When Cu4Ga3La2Zn (space group P-4m2, #115) is calculated with DFT (r2SCAN), the shear elastic modulus is 27.5 GPa, the Young's modulus is 75.0 GPa, the Poisson's ratio is 0.36, the mass density is 7.33 g/cm^3, the bulk modulus (K) is 90.6 GPa and the universal anisotropy index A^U is 1.0. We ran DFT (r2SCAN) on Y2RhGa (space group P21/m) and found that its shear elastic modulus is 16.4 GPa, its Young's modulus is 46.0 GPa, its Poisson's ratio is 0.40, its mass density is 6.46 g/cm^3, its bulk modulus (K) is 77.8 GPa and its universal anisotropy index A^U is 1.8.